First-principles data

* TaAu, (101) thin film, about 8 Å thick ({221} on the underlying cubic axes), with Cu for the outermost Au: DFT-PBEsol DOS within ~0.2 eV of E_F 0.624 states/eV per atom
* tetragonal NbIr8 [I4/mmm, No. 139]: HISS DOS within ~0.2 eV of E_F 0.569 states/eV per atom
* tetragonal Ti5Se4 [I4/m, No. 87], (110) facet, 20.3 Å film: OFR2 DOS within ~0.2 eV of E_F 0.709 states/eV per atom
* SrPdP [P-6m2]: OFR2 DOS within ~0.2 eV of E_F 0.465 states/eV per atom, ⟨v_F⟩ 5.799 10⁵ m/s
* Sr2ZnGa2 [C2/m], (010) surface, 4.7 Å film: DFT-PBEsol DOS within ~0.2 eV of E_F 0.640 states/eV per atom
* orthorhombic NiB [Cmcm, No. 63]: r2SCAN+rVV10 DOS within ~0.2 eV of E_F 0.269 states/eV per atom, ⟨v_F⟩ 5.084 10⁵ m/s
* rhombohedral FeCoPtNi [R3m, No. 160], (11-20) facet, 3.9 Å film: DFT-HSE06 (remark: doubtful: the run may have ended in a false, metastable or unconverged electronic or spin state) DOS within ~0.2 eV of E_F 0.250 states/eV per atom, spin polarization around the Fermi energy 2.73 %, highest spin moment of any atom 3.347 Bohr magnetons
* BaSrPdAg [F-43m], (110) surface, 10.8 Å film: MS1 (remark: doubtful) DOS within ~0.2 eV of E_F 0.680 states/eV per atom